compound; symmetry; system; observed; functional; remark; result
RuPd3Ni2; P2/m; -; -; HSE12; -; density of states within about 0.4 eV of the Fermi energy 0.744 states/eV per atom
α-Sn; Fd-3m; Zn substituting for Sn, 1 in 32; -; DFT (PBEsol); doubtful; density of states within about 0.4 eV of the Fermi energy 0.279 states/eV per atom
monoclinic Se₁₀Ta₄W; #8; two-dimensional structure, 2-layer slab; -; rVV10; -; density of states within about 0.2 eV of the Fermi energy 0.550 states/eV per atom
LaCrAs2; R-3m; (11-20) surface, 8.0 Å film; -; PBEsol+DMFT; -; "largest screened d-shell local moment in the paramagnetic phase 3.859 μ_B; largest equal-time local magnetic moment of any d shell 4.019 μ_B"
TiV2Ir; F-43m; (110) surface, 6.4 Å film; -; r²SCAN+D3(BJ)-ATM+SOC; -; density of states within about 0.2 eV of the Fermi energy 1.186 states/eV per atom
orthorhombic GaIrLaY; #38; (010)-oriented surface, 10.4-Å-thick slab; -; BEEF-vdW; doubtful: it includes the strain energy of another functional's geometry; surface energy σ 1.02 J/m^2
β1-F₆K₂Th; -; barium on the potassium site (Ba_K), substituted fraction x = 1/12; -; HSE06 hybrid DFT; doubtful: the moment doesn't fit the electron count, so bands are partly filled on this k-mesh; "calculated largest gap near E_F 8.661 eV; calculated E_LUMO − E_HOMO 0.000 eV; total magnetization of the cell 0.750 μ_B; largest single-site spin moment (m_max) 0.066 μ_B"
hexagonal MoS₂Te₂Ti; #187; -; -; DFT-LDA; -; "density of states within about 0.4 eV of the Fermi energy 0.596 states/eV per atom; largest single-site spin moment (m_max) 0.000 μ_B"
Ag2TeI6; R-3; -; -; PET-OMat-S+D3(BJ) (machine-learned potential); -; incompressibility 18 GPa
FeWO4Cl; P4/nmm; -; -; r²SCAN+rVV10; "not the ground state; doubtful"; electron effective mass m* 1.59 m₀
rhombohedral Al₄AsPSb₂; #160; -; -; HSE06 hybrid DFT; -; "calculated largest gap near E_F 1.261 eV; calculated E_LUMO − E_HOMO 1.261 eV"
monoclinic AgGaSr₂; #11; neutral strontium monovacancy (V_Sr) (next to 4 Ag and 3 Ga), 32-atom cell, chemical potentials of the pure elements; -; MACE-MPA-0 (machine-learned potential); -; energy of formation 1.70 eV
HfRh2Zn; Fm-3m; neutral Zn vacancy, 32-atom cell, from the pure elements; -; HSE06 hybrid DFT; doubtful: it includes the strain energy of another functional's geometry; energy of formation 2.69 eV
ThNCl; P4/nmm; -; -; r2SCAN meta-GGA; -; heat of formation -2.45 eV per atom
monoclinic Mg₅MnS₆; #12; -; -; SevenNet-0 (machine-learned potential); -; heat of formation -1.26 eV per atom
cubic BaCrNbO₆Sr; #216; -; -; LDA+U; not the ground state; calculated bandgap energy 1.84 eV
rhombohedral GaIn₃Se₃Te; #160; -; -; r²SCAN+D3(BJ); -; "lattice parameter a 4.030 Å; c 50.70 Å"
CrLiSe₂; -; (112̄0)-oriented film, slab thickness ca. 7 Å, Miller indices {110} referred to the underlying cubic lattice; -; WC; -; workfunction 4.61 eV
In3GaSb4; Amm2; -; -; r2SCAN meta-GGA; -; heat of formation -0.15 eV per atom
monoclinic BiSe₃Sn; #11; (010)-oriented surface, 6.0-Å-thick slab; -; r²SCAN+D3(BJ)+SOC; -; density of states within about 0.2 eV of the Fermi energy 0.332 states/eV per atom
rutile vanadium dioxide; #136; -; -; HSE03; -; net magnetic moment μ 0.33 μ_B/atom
tetragonal Al₂SrTe₄; #125; (100)-oriented surface, 12.3-Å-thick slab; -; BLYP; doubtful: it includes the strain energy of another functional's geometry; surface energy σ 0.01 J/m^2
orthorhombic ordered Cd₀.₇₅Hg₀.₂₅Te; #25; -; Cd0.75Hg0.25Te (alloy, F-43m): optical gap 1.15 eV (film, electrodeposited as x = 0.72, annealed at 300 C with Hg loss, optical absorption); r2SCAN meta-GGA; -; "calculated largest gap near E_F 0.696 eV; calculated E_LUMO − E_HOMO 0.696 eV"
orthorhombic Fe₂Pb₃Sn; #42; -; -; SevenNet-l3i5 (machine-learned potential); -; mean atomic volume 21.6 Å^3/atom